DFT results

PET-OMat-S (machine-learned potential) run on GaFeV2 [Ama2], (110) surface, 7.5 Å film finished: surface energy = 2.21 J/m²
r²SCAN+rVV10 run on CoPt9Sn2 [P4/mmm], neutral Co-on-Sn antisite, 24-atom cell (remark: not the ground state; doubtful) finished: net spin moment of the cell = 10.79 μB
OFR2 run on MoW2Ta2N5 [P-6m2], neutral N monovacancy (next to 3 Mo and 3 W), 40-atom cell finished: density of states within about 0.4 eV of the Fermi level = 0.330 states/eV per atom
optB88-vdW run on ZnSrSb2 [P4/nmm], Ca-on-Sr substitution, 1 in 8 (remark: doubtful) finished: density of states within about 0.4 eV of the Fermi level = 0.172 states/eV per atom
WC run on Mo2Te2SeS, sheet (remark: doubtful: it includes the strain energy of another functional's geometry) finished: energy of mixing from Mo2SeS3 and Mo2Te3Se as such sheets = 0.079 meV/atom
r2SCAN run on CuMoTiHf [P4mm], (110) surface, 6.9 Å film finished: mean distance to the nearest neighbour = 2.645 Å, distance between the film's outermost nuclei = 4.692 Å, shortest distance between two atoms = 2.571 Å
HSE12s run on NiTiGe, (110)-oriented film, about 8 Å thick (on the ordered crystal's own axes), with Si for the outermost Ge finished: theoretical band gap = 0.38 eV
HISS run on Cu2InAlTe4 [I-42m], (100) surface, 6.1 Å film finished: theoretical smallest direct gap = 2.074 eV
PBEsol run on NiPd3 [I4/mmm], (100) surface, 3.8 Å film finished: work function = 5.10 eV
HSE06 run on RuW2Ta3 [P4/mmm] finished: density of states within about 0.2 eV of the Fermi level = 0.379 states/eV per atom
PBEsol run on silver(I) dichromate [P-1], Pb-on-Ag substitution (5-fold site), 1 in 8 finished: substitution energy = -1.69 eV
MS-PBEl run on Sr2Au [Pnnm], (001) surface, 4.5 Å film finished: density of states within about 0.2 eV of the Fermi level = 0.867 states/eV per atom
r2SCAN run on AlIn2Sc3N6 [P-3m1], neutral In monovacancy, 36-atom cell finished: mean outward shift of the defect site's first shell of neighbours = 0.110 Å, largest shift of a host atom = 0.118 Å
BEEF-vdW run on KCNSe [P21/c], (010) surface, 7.5 Å film finished: ionization potential = 5.68 eV
r²SCAN+SOC run on RhNb2 [I4/mcm] (remark: doubtful: it includes the strain energy of another functional's geometry) finished: energy of formation = -0.29 eV per atom
r2SCAN run on MoW3 [I4/mmm] finished: density of states within about 0.2 eV of the Fermi level = 0.442 states/eV per atom